DFT results

1. hexagonal Sn$_3$In$_3$Zr$_{10}$ (P-62m, hexagonal): r2SCAN+rVV10 shear modulus of elasticity 65 GPa, modulus of elasticity in tension 163 GPa
2. In2GeTe (I-42d): DFT (r2SCAN) shear modulus of elasticity 21 GPa, modulus of elasticity in tension 54 GPa
3. triclinic Mo$_7$RuCu$_{16}$O$_{32}$ (P1, triclinic): DFT (r2SCAN) shear modulus of elasticity 20 GPa, modulus of elasticity in tension 51 GPa
4. tetragonal Ga$_2$MnHg$_4$Te$_8$ (I-4m2, tetragonal): r2SCAN+rVV10 shear modulus of elasticity 15 GPa, modulus of elasticity in tension 39 GPa
5. tetragonal ordered Ga$_{0.75}$Al$_{0.25}$Sb (I-42m, tetragonal): DFT (r2SCAN) shear modulus of elasticity 34 GPa, modulus of elasticity in tension 84 GPa
6. orthorhombic PtLa$_2$O$_4$ (Cmce, orthorhombic): DFT (r2SCAN) shear modulus of elasticity 30 GPa, modulus of elasticity in tension 85 GPa
7. double perovskite PtMgLa$_2$O$_6$: DFT (r2SCAN) shear modulus of elasticity 71 GPa, modulus of elasticity in tension 186 GPa
8. cubic Pt$_7$Er (Fm-3m, cubic): DFT (r2SCAN) shear modulus of elasticity 63 GPa, modulus of elasticity in tension 174 GPa
9. Li5Mg (Amm2): r2SCAN+rVV10 shear modulus of elasticity 7 GPa, modulus of elasticity in tension 19 GPa
10. orthorhombic FeY (Cmcm, orthorhombic): DFT (r2SCAN) shear modulus of elasticity 33 GPa, modulus of elasticity in tension 83 GPa
11. AgCuSnTe3 (Cc): r2SCAN+rVV10 shear modulus of elasticity 17 GPa, modulus of elasticity in tension 46 GPa
12. orthorhombic Sn$_4$AuRb$_3$ (Pmmn, orthorhombic): r2SCAN+rVV10 shear modulus of elasticity 9 GPa, modulus of elasticity in tension 22 GPa